* triclinic Cu3TiCl2F6 (P-1, #2): r2SCAN+U avg. Bader charge (Cu) 0.90 e, avg. Bader charge (Ti) 2.59 e, avg. Bader charge (Cl) -0.55 e, avg. Bader charge (F) -0.70 e
* Yb5Ag3 (I4/mcm): r2SCAN nearest-neighbour Ag–Ag distance 2.81 angstrom, nearest-neighbour Yb–Ag distance 3.05 angstrom